DFT results

formula, space group, system, functional, remark, result, measured
ordered Hf₀.₂₅Zr₀.₅Ti₀.₂₅O₂, C222, under +4.5% shear between [010] and [100], PBEsol, -, E(ε) − E(0) 2.141 meV per atom; shear component of the stress tensor 1.170 GPa, -
ordered Sn₀.₂₅Si₀.₂₅Ge₀.₅, P3m1, uniaxial strain ∥ [112̄0]: -1.2%, GFN1-xTB (tight binding), without LO-TO splitting, highest-frequency Γ mode without LO–TO splitting 378 cm^-1, -
BiSbSeTe₂, -, two-dimensional crystal, rSCAN, doubtful, E_vac − E_VBM 5.4 eV, -
tetragonal plumbous oxide, -, -, r²SCAN, -, hole conductivity effective mass (directional harmonic mean) 2.749 m_e, -
AlB2-type molybdenum diboride, -, ε_biax = -3% in the (0001) plane, PBEsol, -, a 2.926 Å; lattice parameter c 3.380 Å; crystallographic density Dx 7.791 g cm⁻³; avg. NN distance rNN 1.923 Å; shortest B–X distance (X in the first shell) 1.689 Å; distance from boron to the furthest atom in its first coordination sphere 1.689 Å, "unstrained MoB2 (AlB2 type, P6/mmm): density 7780 kg/m³; unstrained MoB2 (C32 (AlB2 type), P6/mmm): a = 3.039, c = 3.055 Å"
Mn2CoNiSb2, R3m, -0.8% biaxial strain in the (11-20) plane, MACE-MPA-0 (machine-learned potential), -, cell volume per atom 17 Å3/atom, -
WTiO₄, C2/m, ε_biax = -1% in the (001) plane, PBE, -, cell volume per atom 12 Å3/atom, -
ordered SnS₁.₅Se₀.₅, Imm2, uniaxial strain ∥ [100]: +2.4%, PBEsol, -, cell volume per atom 24 Å3/atom, -
CdH₂O₂, P3̄m1, uniaxial strain ∥ [112̄0]: +4.5%, HSE06@PBE, -, calculated lowest direct bandgap 3.669 eV, -
Ba₂TiSnO₆, P4/mmm, ε_biax = +1.6% in the (001) plane, PBEsol, -, cell volume per atom 14 Å3/atom, -
Ca2TiCrO6, P4/mmm, -, PET-OMat-S (machine-learned potential), -, bulk elastic modulus 169 GPa, -
TaVS₅, Pm, under 0.5 GPa pressure, SCAN, -, magnetic moment 0.0 μB per atom, -
In₃PAsSb, Imm2, -, PBE, -, cell volume per atom 31 Å3/atom, -
InGaAlSb₃, Imm2, uniaxial strain ∥ [001]: +1%, PET-MAD-S 1.6 (machine-learned potential), -, E(ε) − E(0) 0.415 meV per atom; axial stress under uniaxial loading (tensile positive) 0.436 GPa, -
In₈WSSe₆, P3m1, -, HSE06, -, calculated energy gap 0.0 eV, -
DyBi₂O₄I, P4/mmm, -, PBE, -, calculated energy gap 0.3 eV, -